Within r2SCAN+U, the (10-2) Fe2B2O5 surface (space group P-1) (O termination above O and Fe2B2O) is found to have an outward relaxation of surface O atoms relative to the slab center of -0.15 Å.

Within r2SCAN meta-GGA, the (001) surface of HoMn2Ge2 (space group I4/mmm) (ending in half a plane of Ho over Ge and 2 Mn) is found to have an outward relaxation of surface Ho atoms relative to the slab center of -0.42 Å.

Within r2SCAN meta-GGA, the (010) Na2RuO3 surface (space group C2/c) (Na3RuO4 termination above 2 O) is found to have an outward relaxation of surface Na atoms relative to the slab center of 0.09 Å and an outward relaxation of surface Ru atoms relative to the slab center of -0.37 Å.

Within r2SCAN meta-GGA, the (010) SrMg2Pd surface (space group Cmcm) (Sr termination above 2 Mg) is found to have an outward relaxation of surface Sr atoms relative to the slab center of -0.08 Å.

the (22-1) beta-OsP4 surface (2 P termination above Os3P8) was studied in r2SCAN meta-GGA, where its outward relaxation of surface P atoms relative to the slab center equals 0.05 Å.

the (101) La3CuO2S3 surface (space group Pnma) (S termination above La and S) was studied in r2SCAN meta-GGA, where its outward relaxation of surface S atoms relative to the slab center equals -0.12 Å.

Within r2SCAN+rVV10, the (100) borcarite Ca4Mg[B4O6(OH)6](CO3)2 surface (H termination above 2 O) is found to have an outward relaxation of surface H atoms relative to the slab center of 0.05 Å.

the (110) Ti4NbC4 surface (space group I4/m) (a half-occupied layer of Nb termination above TiC) was studied in r2SCAN meta-GGA, where its outward relaxation of surface Nb atoms relative to the slab center equals -0.18 Å.